Computed values

dielectric-dependent range-separated hybrid r²SCAN run on adjacent in-plane (P_Se)2 pair in free-standing monolayer 2H-WSe2 (remark: depends on the cell's size; a charge is only barely stable; such values missed their lab check) finished: charge-state transition level (0/1+) referenced to the VBM = 0.04 eV, charge-state transition level (0/1+) under the CBM = 2.54 eV, (+1/0) transition level referenced to vacuum = -5.73 eV
r2SCAN run on In-Ga-O in the amorphous phase (In:Ga at. ratio 1:2), O atom (bonded to 1 In and 2 Ga; 3.09 Å from the defect) at an O vacancy with two H 3.5 and 4.1 Å away (charge 0; as two H on metals; the missing O was bonded to 1 In and 2 Ga; the metals nearest to the vacant site are Ga at 2.0 Å, In at 2.0 Å, Ga at 2.3 Å, In at 3.0 Å and In at 3.5 Å) (remark: such values missed their lab check; a learned potential made the glass) finished: ¹⁷O quadrupole coupling C_Q (eQV_zz/h) = 5.08 MHz, ηQ = 0.42